According to r²SCAN, cubic antiperovskite Ca$_{3}$BiN has a crystal density of 4.89 g/cm3, a decomposition energy (negative if stable) of -124 meV per atom and an atomization energy per atom of 3.88 eV per atom.
At the r²SCAN+U level, Ni$_{5}$Mn$_{3}$O$_{12}$ in R-3 shows a crystal density of 5.76 g/cm3 and a decomposition energy (negative if stable) of 15 meV per atom.
At the r²SCAN level, Li2PtSb in F-43m shows a crystal density of 8.75 g/cm3, a decomposition energy (negative if stable) of -21 meV per atom, an atomization energy per atom of 3.57 eV per atom and an electronic density of states at the Fermi level N(E$_{F}$) of 0.30 per eV per atom.
At the r²SCAN level, orthorhombic KO$_6$SbTi$_2$ in Pmm2 shows a crystal density of 4.43 g/cm3 and an atomization energy per atom of 5.65 eV per atom.
According to r²SCAN, FePdP in P4/nmm has a crystal density of 8.12 g/cm3, a decomposition energy (negative if stable) of 41 meV per atom, an atomization energy per atom of 4.44 eV per atom and an electronic density of states at the Fermi level N(E$_{F}$) of 0.50 per eV per atom.
At the r²SCAN level, Mo$_{2}$SiP in P-6m2 shows a crystal density of 7.14 g/cm3, a decomposition energy (negative if stable) of 65 meV per atom, an atomization energy per atom of 5.33 eV per atom and an electronic density of states at the Fermi level N(E$_{F}$) of 0.47 per eV per atom.
At the r²SCAN+rVV10 level, Rb$_{3}$As$_{9}$P$_{2}$ in Pbcn shows a crystal density of 3.72 g/cm3 and an atomization energy per atom of 2.99 eV per atom.
At the r²SCAN+rVV10 level, (C2H6)(CH4)(HCl)2(PBrF2) in P1 shows a crystal density of 1.62 g/cm3, a decomposition energy (negative if stable) of 43 meV per atom and an atomization energy per atom of 3.48 eV per atom.
According to r²SCAN, TiNiPd$_{2}$ in P4/mmm has a crystal density of 9.69 g/cm3, a decomposition energy (negative if stable) of 51 meV per atom, an atomization energy per atom of 4.93 eV per atom and an electronic density of states at the Fermi level N(E$_{F}$) of 0.26 per eV per atom.
At the r²SCAN+U level, franklinite (zinc ferrite) shows a crystal density of 5.31 g/cm3 and a decomposition energy (negative if stable) of 0 meV per atom. In the lab, it shows a density of 5.33 g/cm³ (spinel, specific gravity).
According to r²SCAN+rVV10, NaGe3N4 in Pbca has a crystal density of 4.93 g/cm3, a decomposition energy (negative if stable) of 29 meV per atom and an atomization energy per atom of 4.38 eV per atom.
According to r²SCAN, lithium aluminide in Pmma has a crystal density of 1.75 g/cm3, a decomposition energy (negative if stable) of 51 meV per atom, an atomization energy per atom of 2.73 eV per atom and an electronic density of states at the Fermi level N(E$_{F}$) of 0.19 per eV per atom. Measurements on LiAl (δ, cubic, Fd-3m) find a density of 1.725 g/cm³.